Computed values

We ran DFT (LDA) on KRbAg2Se2 (space group P4mm) (remark: doubtful: it includes the strain energy of another functional's geometry) and found that its energy of mixing ΔE_mix (reference states: KAgSe and RbAgSe, both in space group P4/nmm) is 3.710 meV per atom.